Calculations on monoclinic Ge2O6V (C2/c, #15) with spin-polarised G₀W₀@HSE06 (with r2SCAN+U's spin-orbit coupling added) yield a splitting between majority- and minority-spin CBMs (HSE06-based G0W0, SOC included) of 0.51 eV, a HSE06+G0W0 band gap with spin-orbit coupling of 3.42 eV and a HSE06+G0W0+SOC energy of the lowest empty d level relative to the conduction band minimum of 0.00 eV.